Calculated properties

Task: estimate the scalar-relativistic MP2 result for an isolated Hg⁰–Bi⁰ atom pair (lowest unrestricted SCF solution located) (remark: unlike r2SCAN's).
Answer: net unpaired electron count at an internuclear distance of 2.4 Å 1

Q: What does DFT-r2SCAN give for the Σ39 (752)[-111] symmetric tilt grain boundary in bcc Ta (remark: not checked against measurements)?
A: The work of separation relative to the crystal's relaxed free surfaces is 4.27 J/m2 and the bulk cleavage energy on the grain boundary planes is 5.62 J/m2.

Q: What does LAK with a full core hole on r2SCAN geometries give for an O atom (neighbours In at 2.04 Å (which has 5 O), In at 2.04 Å (5 O), In at 2.13 Å (6 O); 2.35 Å from the defect) at an O vacancy (charge +2; the missing O was bonded to 3 In and 1 Zn; nearest metals In at 2.3 Å, In at 2.7 Å, Zn at 2.7 Å, In at 2.8 Å and In at 3.4 Å) in amorphous In-Ga-Zn oxide (In:Ga:Zn = 5:1:3) (1 eV broadening, energy scale calibrated to ZnO's measured peak) (remark: such values missed their lab check; a learned potential made the glass; includes a lasting rearrangement of the glass)?
A: The O K-edge onset energy (σ = 0.25 Mb) is 531.06 eV, the intensity-weighted mean energy of the O K-edge absorption (528–548 eV) is 538.53 eV, the photon energy of the 1st of 3 absorption maxima at the oxygen K edge is 533.4 eV, the O K-edge absorption peak energy (2nd of 3 peaks) is 538.9 eV and the O K-edge XANES peak position (peak 3 of 3) is 545.4 eV.

Q: What does harmonic transition-state theory on rev-vdW-DF2 give for bond scission in adsorbed SiBrI2 yielding SiBrI* + I* on the Si/Ti-terminated (131) plane of the C54 polymorph of TiSi2 (Miller indices for a < b < c) (remark: this method missed its lab check on barriers)?
A: The log10 of the forward rate constant in s⁻¹ at 200 °C is 12.2, the log10 of the forward rate constant in s⁻¹ at 300 °C is 12.2 and the log10 of the forward rate constant in s⁻¹ at 400 °C is 12.3.

Q: What does r2SCAN-D4//ωB97X-D3(BJ) give for the gas-phase dissociative ionization e⁻ + Ni(EtCp)F → Ni(EtCp)⁺ + F + 2 e⁻ (remark: not checked against measurements; a ground state's spin is unsure)?
A: The 0 K thermochemical threshold energy is 11.93 eV.

Q: What does rev-vdW-DF2 give for the SiCl3OC(CH3)(CHC(CH3)(O)) adsorbate on the Si-terminated PtSi(011) slab (bulk lattice constants b < a < c) (remark: this method missed its lab check; a lower, chelated state may have been missed)?
A: The adsorption energy E_ads (negative = bound) is -2.53 eV and the formation energy relative to CH4(g), H2O(g), SiH4(g), HCl(g) and H2(g) is -0.02 eV.

Task: estimate the DFT-r2SCAN result for a substitutional Mo atom (Mo_C) in cubic diamond (C) (q = -1, 1 unpaired spin) (remark: rough, as its electronic state depends on the k-points; the force constants are rough).
Answer: spring constant along the Mo–C axis for each of the 4 nearest C atoms 29.7 eV/Å²

Q: What does r2SCAN+rVV10//rev-vdW-DF2 give for SiCl3N(CH3)2 on Si-terminated Mo5Si3(110) (remark: the same calculation in rev-vdW-DF2 missed its lab check)?
A: The adsorption energy E_ads (negative = bound) is -0.62 eV and the formation energy relative to CH4(g), NH3(g), SiH4(g), HCl(g) and H2(g) is -1.63 eV.

Q: What does rev-vdW-DF2 give for cyclo[CH2CH2CHCHCH] adsorbed on Mo/Si-terminated tetragonal MoSi2(110)?
A: The adsorbate net charge from Bader charge analysis is -1.33 e, the adsorption-induced work function change at a coverage of one adsorbate per 1.25 nm² is -0.39 eV and the top harmonic vibrational frequency of the adsorbed species is 3016 cm⁻¹.

Task: estimate the HSE06-D3(BJ)//r2SCAN+rVV10 result for a neutral Si atom on Ga's site in 2×2 Ga adatom structure of clean GaN(000-1) (surface cell area 1.05 nm²) (remark: r2SCAN+rVV10 missed its lab check; the polar slab has an unscreened field; the reference has a trapped carrier, so it depends on that one's depth).
Answer: segregation energy from the sixth atomic layer to an adatom's place (negative if favourable) 1.52 eV, 6th-to-2nd-layer segregation energy, negative when segregation is favoured -0.82 eV and segregation energy from the sixth to the fourth atomic layer, negative if favourable -0.11 eV

Task: estimate the PBEsol + Landauer transport result for the asymmetric 48.9° grain boundary (1 -4 0)/(-10 -2 7) (Σ51) in bcc Mo (remark: the same calculation in r2SCAN missed its lab check).
Answer: specific resistance 0.981 fΩ m², electron reflection coefficient R (mean), (1 -4 0) side incidence 56.3 %, electron reflection coefficient R (mean), (-10 -2 7) side incidence 54.0 % and Landauer conductance per unit cross-sectional area 0.5620 ×10¹⁵ S/m²

Task: estimate the transition-state theory on r2SCAN+rVV10 (no better than guessing on published processes) result for the initial uptake of tricarbonyl(trimethylenemethane)ruthenium after the inhibitor acetic acid (100 Pa; a layer with a one-molecule gap in each cell wherever it stays) on bare Ru(0001) surface relative to amorphous TiO2 with 4.1 OH nm⁻² (P_prec = 10 Pa) (remark: this method missed its lab check on sticking probabilities; first steps on ideal surfaces, not a film's selectivity; one patch of a glass that a learned potential made; the limits are for a further step that takes 1 s or no time; this approach missed its lab check on selectivity; uptake on Ru(0001) is rough).
Answer: lower bound on the orders of magnitude by which uptake is faster on Ru(0001) than on TiO2 at 250 °C -11.1, lower bound on the orders of magnitude by which uptake is faster on Ru(0001) than on TiO2 at 350 °C -9.3, log10(uptake rate on Ru(0001) / uptake rate on TiO2) at 250 °C, upper limit -10.0 and log10(uptake rate on Ru(0001) / uptake rate on TiO2) at 350 °C, upper limit -6.4

Task: estimate the r2SCAN+rVV10 result for the reaction OH* + BuSH → SBu* + H2O (BuSH = butanethiol) on Si0.5Ge0.5(100), with OH on each dimer's Si and H on its Ge, on alternate sides of the row (1.22 nm² surface unit cell) (remark: one random arrangement of the alloy).
Answer: d_TS(H–O) of the bond formed in the reaction 1.05 Å, d_TS(Si–S) of the bond formed in the reaction 2.69 Å, S–H separation at the saddle point for the bond that breaks 1.89 Å, Si–O separation at the saddle point for the bond that breaks 1.91 Å and lower bound on the imaginary frequency along the reaction coordinate at the transition state 170 cm⁻¹

Task: estimate the DFT-r2SCAN result for an O atom (bonded to 1 In, 1 Ga and 1 Zn; 2.52 Å from the defect) at interstitial H (charge +1; as a hydroxyl; nearest metals Ga at 2.3 Å, Zn at 2.5 Å, Zn at 2.5 Å, In at 2.6 Å and Zn at 2.7 Å) in amorphous InGaZnO4 (remark: such values missed their lab check; a learned potential made the glass).
Answer: ¹⁷O quadrupole coupling constant (C_Q) 5.23 MHz and asymmetry parameter η of the electric field gradient tensor 0.60

Q: What does LDA on r2SCAN+rVV10 geometries give for an unsupported 6-cation-layer Hf0.5Zr0.5O2 (001) slab cleaved from the tetragonal P42/nmc phase (indices based on a 3.6 × 3.6 × 5.2 Å unit cell, layered Hf/Zr ordering, 2 adsorbed HCl per face, 26 Å² surface cell) (remark: not checked against measurements; sensitive to the arrangement of H)?
A: The abs. face-to-face vacuum-level offset is 0.00 eV.

Q: What does LAK with a full core hole on r2SCAN geometries give for an O atom (neighbours Zn at 2.02 Å (which has 5 O), Zn at 2.04 Å (4 O), In at 2.17 Å (6 O), In at 2.21 Å (5 O)) in amorphous In-Ga-Zn-O (In:Ga:Zn = 4:2:3) (defect-free quenched configuration #3, spectral broadening 1 eV, measured ZnO peak used as the energy calibration standard) (remark: such values missed their lab check; a learned potential made the glass)?
A: The O K-edge onset energy (σ = 0.25 Mb) is 531.66 eV, the intensity-weighted mean energy of the O K-edge absorption (528–548 eV) is 538.37 eV, the photon energy of the 1st of 4 absorption maxima at the oxygen K edge is 533.3 eV, the O K-edge absorption peak energy (2nd of 4 peaks) is 537.0 eV, the O K-edge XANES peak position (peak 3 of 4) is 538.9 eV and the O K-edge NEXAFS peak position (4th of 4) is 542.1 eV.

Q: What does r2SCAN+rVV10 give for the reaction Hf(OtBu)4 → Hf(OtBu)3* + OtBu* (Hf(OtBu)4 = tetrakis(tert-butoxo)hafnium) at a full inhibitor layer of 3-hexyne (bound by hexyne → C6H9* + ½ H2; 3.4 per nm²), less one molecule per cell, on bare tungsten(110) (1.48 nm² surface unit cell)?
A: The Bader partial charge on the reacting W atom in the transition-state structure is 0.22 e, the Bader partial charge on the reacting Hf atom in the transition-state structure is 2.59 e and the Bader partial charge on the reacting O atom in the transition-state structure is -1.19 e.

Q: What does transition-state theory on r2SCAN+rVV10 give for the reaction O-H* + Ru(acac)2(CO)2 → O-Ru(acac)(CO)2* + Hacac (Ru(acac)2(CO)2 = bis(acetylacetonato)dicarbonylruthenium) on β-Si3N4(0001) with 6.0 OH and 6.0 NH per nm² (1.50 nm² cell, gas at 10 Pa) (remark: not checked against measurements; the slab has a lower form)?
A: The activation energy from the local Arrhenius slope for gaseous product desorption at 250 °C is 0.96 eV, the lg(A/s⁻¹), desorption of the gaseous product, T = 250 °C is 19.5 and the base-10 logarithm of the product desorption rate constant in s⁻¹ at 250 °C is 10.2.

Q: What does rev-vdW-DF2 give for cyclo[C(CH2CH3)(SiI)CHCHCHCH](ads) → cyclo[C(CH2CH3)(Si)CHCHCHCH](ads) + I(ads) on the Ni-terminated (100) surface of δ-Ni2Si, indexed with b < a < c (remark: this method missed its lab check)?
A: The activation barrier relative to the adsorbed reactant is 0.10 eV.

Q: What does HISS give for a threefold-coordinated Si atom bonded to two Ge and one O close to the interface between a HfO2/SiO2 bilayer and Si0.75Ge0.25(001) epitaxially strained to Si (0.4 Å into the Si0.75Ge0.25 from interface 4, the lower (001) face of Si0.75Ge0.25 against SiO2, total charge 0, reaction: Si-F + H2O → Si-OH + HF) (remark: one path at one site in one model; the molecule starts bonded to another atom; not checked against measurements)?
A: The forward activation energy is 2.63 eV and the E_FS − E_IS is 2.21 eV.

Task: estimate the PBEsol + Kubo-Greenwood result for a random distribution of interstitial hydrogen in ScAl3 (Pm-3m) (5.8 defects/100 lattice sites, MLIP-chosen starting site, stationary atoms, direction-averaged) (remark: not checked against measurements; the interstitials may not be on their most stable site; another site could change it twofold or more).
Answer: residual (zero-temperature) resistivity 20.8 μΩ·cm and residual electrical resistivity normalized by defect concentration 3.6 μΩ cm per % of sites

Task: estimate the r2SCAN+rVV10 result for a lone Sn atom on free-standing trigonal-prismatic (1H) monolayer MoS2 with two O replacing the stacked S pair of one column (remark: not checked against measurements; assumes that the spin changes freely).
Answer: cross-layer diffusion barrier starting at the landing site 5.54 eV

Task: estimate the harmonic transition-state theory on RPBE//rev-vdW-DF2 result for the reaction SiClOC(CH3)(CHC(CH3)(O))* → acac* + SiCl* on Ni/Si-terminated NiSi(010) (axes b < a < c) (acac: acetylacetonate).
Answer: log10 of the forward rate constant in s⁻¹ at 200 °C 10.9, log10 of the forward rate constant in s⁻¹ at 300 °C 11.4, log10 of the forward rate constant in s⁻¹ at 400 °C 11.7 and log10 of the reverse rate coefficient in s⁻¹ per surface site at 300 °C, for unit coverages of the reacting species 6.8

Q: What does PBEsol ΔSCF on r2SCAN+rVV10 geometries give for a Cl atom (bonded to Al; one of 2 alike) of intact adsorbed AlCl3 on Ru(0001), with a quarter layer of O in hcp hollows (2×2) (coverage 0.99 per nm²) (remark: not checked against measurements)?
A: The Cl 2p3/2 binding energy shift relative to Cl bonded to Al in gas-phase AlCl3 (work function of the adsorbate-free surface added) is -2.48 eV.

Task: estimate the DFT-r2SCAN result for off-center substitutional N at the Au site in Au (Fm-3m, no. 225).
Answer: relaxation volume V_rel calculated with a supercell of 216 lattice sites 0.1 Å^3, distance from the point-defect atom to the closest gold atom 2.08 Å, N defect-atom offset from the site center, Δr 1.34 Å and Q_Bader(N), defect atom -0.69 e

Q: What does ωB97X-D3(BJ) give for gaseous Zr(SH)3⁺ (singlet, cation of: tris(sulfanyl)zirconium)?
A: The distance between the central Zr atom and a coordinating S atom is 2.346 Å and the θ(S–Zr–S) is 113 °.

Q: What does r2SCAN on r2SCAN+rVV10 geometries give for a surface O atom (bonded to H and Si, and to Hf of the adsorbate; 0.1 Å above the adsorbate-free surface's top heavy atom) beside the adsorbed product of the step O-H* + Hf(NEtMe)4 → O-Hf(NEtMe)3* + HNEtMe on α-cristobalite SiO2(101) surface with 4.9 single silanol groups per nm² (θ = 0.61 nm⁻²) (remark: the product may have lower forms)?
A: The ground-state Bader charge of O is -1.47 e and the q_Bader(O) with the core hole (hole charge included) is -1.05 e.

Task: estimate the DFT-r2SCAN result for a Zn atom (bonded to 4 O; 2.58 Å from the defect) at interstitial H (charge +1; as a hydroxyl; nearest metals Ga at 2.4 Å, Zn at 2.6 Å, In at 2.6 Å, Ga at 3.1 Å and Ga at 3.5 Å) in amorphous In-Ga-Zn-O (In:Ga:Zn = 1:1:4) (remark: not checked against measurements; a learned potential made the glass; without the cell's charged background, about 0.2 eV higher per unit of positive charge; with the core hole its sign may differ).
Answer: initial-state contribution to the Zn 1s binding energy shift from the average over Zn atoms in the defect-free film -0.04 eV and initial-state chemical shift of the Zn 1s XPS binding energy from the same atom's defect-free value 0.16 eV

Q: What does HSE06 ΔSCF on r2SCAN+rVV10 geometries give for an F atom (bonded to Mo, and to Al of the surface) of intact adsorbed MoF6 on a-Al2O3 (7.2 OH/nm²) (θ = 0.90 nm⁻²) (remark: its lab check passed, but had no case like this; one small patch, and a learned potential made the glass; the surface is metastable, as it has a lower form; includes a rearrangement of the slab; at best metastable, as a reacted form is lower; a bond of the surface opens)?
A: The F 1s core ionization energy (relative to the vacuum level of the surface with no adsorbate, calibrated using one experimental peak) is 690.39 eV.

Q: What does transition-state theory on optB88-vdW//r2SCAN+rVV10 give for the reaction [C4H10N]* + Ru(tmm)(CO)3 → [C4H10N]Ru(tmm)(CO)2* + CO (Ru(tmm)(CO)3 = tricarbonyl(trimethylenemethane)ruthenium) at a full inhibitor layer of butylamine (bound by BuNH2 → C4H10N* + ½ H2; 5.6 per nm²) on TiN (100), bare (cell footprint 1.78 nm², gas pressure set to 10 Pa) (remark: not checked against measurements; from a constrained structure, not a true saddle; its electronic state is in doubt; the final products' energy is unknown; with estimated vibrations)?
A: The log10(net TOF / s⁻¹) at 150 °C, without competing reactions is -44.2, the log10(net TOF / s⁻¹) at 250 °C, without competing reactions is -36.3 and the log10(net TOF / s⁻¹) at 350 °C, without competing reactions is -30.8.

Task: estimate the RPBE//r2SCAN+rVV10 result for the removal of one surface atom as AlCl3(g) on AlN(10-10) surface carrying 8.6 adsorbed chlorine atoms per nm², with no adsorbates beforehand (surface unit cell of 0.93 nm²) (remark: not checked against measurements; a rebuilt layer, which a real surface needn't reach; an upper bound).
Answer: energy of removal at the most favourable site found, using surface ligands where any are needed -0.98 eV

Q: What does RPBE//rev-vdW-DF2 give for the reaction CH3C(CH)O* → CH3C(C)O* + H* on Si-terminated MnP-type RhSi(011) (axes b < a < c) (remark: not checked against measurements)?
A: The reaction energy relative to isolated adsorbed species, without coadsorbate interactions is 0.82 eV.